formula, symmetry, method, formation energy [eV/atom], experiment
ScRuB₄, "Cmmm, No. 65", r2SCAN meta-GGA, -0.7, -
Nb2N3, C2/c, r2SCAN meta-GGA, -1.0, -
CsPd₂H, "Fd-3m, No. 227", r2SCAN meta-GGA, -0.2, -
Mg₂PdPt₄Zn₃, "Pmmm, No. 47", DFT (PBEsol), -0.7, -
cesium oxide, "Pnnm, No. 58", r2SCAN+rVV10, -1.1, "Cs2O (hexagonal, R-3m): formation enthalpy -1.195 eV/atom (298 K)"
TlCu2I3, Cmcm, r2SCAN+rVV10, -0.3, -
Sn₂SeBr₂, "P2₁/m, No. 11", r2SCAN+rVV10, -0.6, -
Cs2BrCl5, P21/m, HSE06 hybrid DFT, -1.1, -
LaRu₃B₂, "P6/mmm, No. 191", r2SCAN meta-GGA, -0.4, -
Lu2(CN2)3, R-3c, r2SCAN meta-GGA, -0.9, -
LiSrIBr₂, "P6₃/mmc, No. 194", r2SCAN meta-GGA, -2.0, -
LuAs₂P₃, "P2₁/m, No. 11", r2SCAN meta-GGA, -0.5, -
MgBeSbN₃, "P2₁, No. 4", r2SCAN+rVV10, -0.5, -
Ga₄P₃SCl, "Pmn2₁, No. 31", r2SCAN+D4, -0.7, -
LiInGa, "Pnma, No. 62", r2SCAN meta-GGA, -0.2, -
BaCuScSeS2, Cmcm, r2SCAN meta-GGA, -1.8, -